First-principles data

chalcopyrite magnesium silicon arsenide [I-42d], +3% equibiaxial strain in (001), other strain components zero by LDA → minimum optical phonon frequency ω_min at the Γ point (imaginary modes negative) 81.54 cm⁻¹
In4Te2SeS [R3m] by PET-MAD-S 1.6+D3(BJ) (machine-learned potential) → minimum optical phonon frequency ω_min at the Γ point (imaginary modes negative) 19.89 cm⁻¹
titanium tritelluride (TiTe3) [P21/m], at 2 GPa by r2SCAN+D3(BJ) → minimum optical phonon frequency ω_min at the Γ point (imaginary modes negative) 38.91 cm⁻¹
MgLa2 [Cmcm], +1% equibiaxial strain in (001), other strain components zero by PBEsol → minimum optical phonon frequency ω_min at the Γ point (imaginary modes negative) 24.68 cm⁻¹
Cs2HgIBr3 [Immm] by r²SCAN → minimum optical phonon frequency ω_min at the Γ point (imaginary modes negative) 14.83 cm⁻¹, average high-frequency dielectric constant 3.756, isotropically averaged refractive index n(λ → ∞) 1.938
ScInAlN3 [P3m1] by PBEsol → minimum optical phonon frequency ω_min at the Γ point (imaginary modes negative) 132.0 cm⁻¹, average high-frequency dielectric constant 8.212, direction-averaged lattice contribution to the thermal conductivity at 300 K 9.449 W m-1 K-1, lattice thermal conductivity perpendicular to the c axis at 300 K 10.07 W m-1 K-1, lattice thermal conductivity κL along c at 300 K 8.206 W m-1 K-1, average lattice thermal conductivity of the isotopically pure crystal at 300 K 9.455 W m-1 K-1
PdPt3Zn4 [P4/mmm], fixed PdAu3Zn4 cell by PBEsol → minimum optical phonon frequency ω_min at the Γ point (imaginary modes negative) 51.83 cm⁻¹
NaTlInNbTe4 [I222] by PET-OMat-S (machine-learned potential) → minimum optical phonon frequency ω_min at the Γ point (imaginary modes negative) 24.17 cm⁻¹
NbSi5C4Ge2 [P3m1] by SevenNet-0 (machine-learned potential) → minimum optical phonon frequency ω_min at the Γ point (imaginary modes negative) 17.55 cm⁻¹
Ag4CuIn [P3m1] by PBEsol → minimum optical phonon frequency ω_min at the Γ point (imaginary modes negative) 41.54 cm⁻¹
SrAuP [P-6m2] by r²SCAN → minimum optical phonon frequency ω_min at the Γ point (imaginary modes negative) 96.92 cm⁻¹
LaIrH6 [R-3m], +2.4% equibiaxial strain in (11-20), other strain components zero by r²SCAN → minimum optical phonon frequency ω_min at the Γ point (imaginary modes negative) 54.81 cm⁻¹, average high-frequency dielectric constant 5.979, isotropically averaged refractive index n(λ → ∞) 2.445
Zr3NbSi2C2 [P3m1] by PBEsol → minimum optical phonon frequency ω_min at the Γ point (imaginary modes negative) 89.85 cm⁻¹, phonon contribution to the basal-plane electrical resistivity at 300 K 40.78 μΩ cm, c-axis electron-phonon resistivity at 300 K 59.96 μΩ cm, λe-ph 0.682, 300 K electron mean free path 3.543 nm
NaYSSe [R3m] by PBEsol → minimum optical phonon frequency ω_min at the Γ point (imaginary modes negative) 123.5 cm⁻¹, average high-frequency dielectric constant 5.840, direction-averaged lattice contribution to the thermal conductivity at 300 K 3.596 W m-1 K-1, lattice thermal conductivity perpendicular to the c axis at 300 K 4.673 W m-1 K-1, lattice thermal conductivity κL along c at 300 K 1.442 W m-1 K-1, average lattice thermal conductivity of the isotopically pure crystal at 300 K 3.646 W m-1 K-1
Hg2Zn2Se3Te [C2] by PBEsol → minimum optical phonon frequency ω_min at the Γ point (imaginary modes negative) 28.07 cm⁻¹
Ni2AuSn2 [P3m1] by PBEsol → minimum optical phonon frequency ω_min at the Γ point (imaginary modes negative) 64.04 cm⁻¹
AlBN2 [P3m1], -1% (0001) biaxial strain by PBEsol → minimum optical phonon frequency ω_min at the Γ point (imaginary modes negative) 300.6 cm⁻¹, direction-averaged lattice contribution to the thermal conductivity at 300 K 50.84 W m-1 K-1, lattice thermal conductivity perpendicular to the c axis at 300 K 46.85 W m-1 K-1, lattice thermal conductivity κL along c at 300 K 58.82 W m-1 K-1, average lattice thermal conductivity of the isotopically pure crystal at 300 K 51.53 W m-1 K-1
CdZn6S7 [R3m], +5.4% shear strain between [11-20] and [0001] by HSE06 → minimum optical phonon frequency ω_min at the Γ point (imaginary modes negative) 31.05 cm⁻¹
stannite-type Cu2CdGeTe4, uniaxial strain ∥ [001]: -0.8% by PET-OMat-S+D3(BJ) (machine-learned potential) → minimum optical phonon frequency ω_min at the Γ point (imaginary modes negative) 30.66 cm⁻¹
lithium orthotantalate (Li3TaO4) [I-42m], fixed Li3VO4 cell by PET-OMat-S (machine-learned potential) → minimum optical phonon frequency ω_min at the Γ point (imaginary modes negative) 240.3 cm⁻¹
LuScTe2BrCl [Pmm2], -1.5% (001) biaxial strain by rVV10 → minimum optical phonon frequency ω_min at the Γ point (imaginary modes negative) 43.80 cm⁻¹
ScBrI2 [Cm] by rVV10 → minimum optical phonon frequency ω_min at the Γ point (imaginary modes negative) 32.17 cm⁻¹
C49 hafnium digermanide, uniaxial strain ∥ [001]: +2% by r²SCAN → minimum optical phonon frequency ω_min at the Γ point (imaginary modes negative) 63.93 cm⁻¹
CdMg3S3Se [R3m] by r²SCAN → minimum optical phonon frequency ω_min at the Γ point (imaginary modes negative) 40.01 cm⁻¹, average high-frequency dielectric constant 4.261, isotropically averaged refractive index n(λ → ∞) 2.064, optical birefringence (extraordinary minus ordinary) -0.011